Si: silicon with 2 C and 1 O added, and 1 Si removed, structure a2760d / PBEsol / energy referenced to the starting point: -0.86 eV
HfO2: monoclinic HfO2 with 1 Ag, 1 F and 1 H added, in charge state +2, structure a82b56 / PBEsol / energy referenced to the starting point: -1.46 eV